Task: estimate the PBEsol result for a neutral Y antisite on the Fe site (site 1 of 2) in YV$_{4}$Fe$_{8}$ (#139) (calculated in a cell of 26 atoms).
Answer: mean radial displacement of the defect's first coordination shell (positive outward) 0.161 Å and largest displacement of a host atom 0.230 Å

Task: estimate the r²SCAN result for SrCuAl2 (R-3m).
Answer: N(E) within ~0.4 eV of E$_{F}$ 0.536 states/eV per atom

Task: estimate the vdW-DF-cx result for a neutral Cl vacancy (site 2 of 2) in Cs2IrFCl5 (I4mm) (36-atom cell).
Answer: N(E) within ~0.4 eV of E$_{F}$ 0.666 states/eV per atom, spin polarisation near the Fermi level -27.69 %, total spin moment per cell 2.997 Bohr magnetons and largest on-site spin moment 0.537 Bohr magnetons

Task: estimate the HSE06 result for S substituting for As (site 2 of 2) in Ga6PAs5 (P31m) (1 in 15) (remark: doubtful: it includes the strain energy of another functional's geometry).
Answer: substitution energy E$_{sub}$ 0.86 eV